First-principles data

| Compound | Space group | Theory | Result |
|---|---|---|---|
| SrPd4Au8 | I4/mmm | DFT-r2SCAN | ħω_p 4.64 eV; root-mean-square Fermi velocity 6.81 ×10⁵ m/s; bulk resistivity × electron mean free path 16.8 ×10⁻¹⁶ Ω m²; smallest intraband plasma frequency 4.21 eV; plasma frequency along the direction where it is highest 4.83 eV; resistivity–mean free path product along the best axis 16.0 ×10⁻¹⁶ Ω m² |
| barium bismuth phosphide Ba4BiP2 | #122 | r2SCAN+rVV10 | mean net atomic charge of Ba from Bader analysis 1.26 e; mean net atomic charge of Bi from Bader analysis -1.52 e; mean net atomic charge of P from Bader analysis -1.76 e |
| Cs2AlF5 (cesium pentafluoroaluminate) | #31 | DFT-r2SCAN | mean net atomic charge of Cs from Bader analysis 0.93 e; mean net atomic charge of Al from Bader analysis 2.63 e; mean net atomic charge of F from Bader analysis -0.90 e |
| Sc-Zn-Ga compound Sc2ZnGa9 | #123 | DFT-r2SCAN | absorptive part of the interband relative permittivity at 3 eV 12; absorptive part of the interband relative permittivity at 5 eV 5.5 |
| CuAsF6 (copper(I) hexafluoroarsenate) | #12 | DFT-r2SCAN | magnitude of the As quadrupole coupling constant 0.665 MHz; highest nuclear quadrupole resonance frequency of arsenic 0.362 MHz |
| Ti-Nb-Ga compound TiNb3Ga4 | #31 | DFT-r2SCAN | Ti 3d contribution to N(EF) in states per eV per Ti atom 0.86; Nb 4d contribution to N(EF) in states per eV per Nb atom 0.55; Ga 4s contribution to N(EF) in states per eV per Ga atom 0.016; Ga 4p contribution to N(EF) in states per eV per Ga atom 0.12 |
| K2VS2F | #164 | DFT-r2SCAN | Bader volume averaged over K sites 19.5 Å3; Bader volume averaged over V sites 10.2 Å3; Bader volume averaged over S sites 26.9 Å3; Bader volume averaged over F sites 17.7 Å3 |
| cesium platinum hydride Cs4PtH6 | #229 | r2SCAN+rVV10 | real relative permittivity (n² − k²) at 633 nm -0.05; ε2 at 633 nm 1.3 |